Calculated properties

Compound, Case, Theory, Remark, Result
SiO2 on Si(001) under 1.5% biaxial tension, "Si dangling bond (backed by three Si, a model of the Pb1 centre) near the interface, depth 1.1 Å in Si at interface 1, EF at the Si valence-band maximum, relative to isolated H2 molecules", HISS, one site in one model; not checked against measurements, "defect formation energy from the H-passivated site, charge state +1 1.02 eV; defect formation energy from the H-passivated site, charge state 0 1.15 eV; defect formation energy from the H-passivated site, charge state -1 2.50 eV"
"near-interface C dangling bond with three Si back-bonds at SiO2 on both polar faces of 4H-SiC, in model 4", "0.9 Å into the 4H-SiC from interface 2, the C face, (000-1), of 4H-SiC against SiO2, Fermi level at the VBM of 4H-SiC, against H2 molecules", DFT (r2SCAN), one site in one model; not checked against measurements, "defect formation energy from the H-passivated site, charge state 0 2.08 eV; defect formation energy from the H-passivated site, charge state -1 3.23 eV"